{"compound": "amorphous Ga-Zn oxide (Ga:Zn = 1:1)", "system": "O atom (bonded to 2 Ga and 1 Zn; 3.49 Å from the defect) at an O vacancy holding one H (charge +1; as H on metal; the missing O was bonded to 2 Ga and 1 Zn; nearest metals Ga at 1.8 Å, Zn at 2.0 Å, Ga at 3.1 Å, Ga at 3.5 Å and Zn at 3.6 Å)", "method": "r²SCAN", "remark": "not checked against measurements; a learned potential made the glass; without the cell's charged background, about 0.2 eV higher per unit of positive charge; with the core hole its sign may differ", "initial-state O 1s binding-energy shift (relative to its element's mean in the defect-free film) [eV]": 0.20, "initial-state O 1s binding-energy shift (relative to the same atom without the defect) [eV]": 0.12}
{"compound": "amorphous In-Ga-Zn oxide (In:Ga:Zn = 3:2:1)", "system": "O atom (bonded to 2 In, 1 Ga and 1 Zn; 2.64 Å from the defect) at an O vacancy (charge +2; the missing O was bonded to 1 In and 2 Ga; nearest metals In at 2.3 Å, Ga at 2.3 Å, Ga at 2.4 Å, In at 2.9 Å and In at 3.4 Å)", "method": "r²SCAN", "remark": "not checked against measurements; a learned potential made the glass; includes a lasting rearrangement of the glass; without the cell's charged background, about 0.2 eV higher per unit of positive charge; with the core hole its sign may differ", "initial-state O 1s binding-energy shift (relative to its element's mean in the defect-free film) [eV]": 0.75, "initial-state O 1s binding-energy shift (relative to the same atom without the defect) [eV]": 0.80}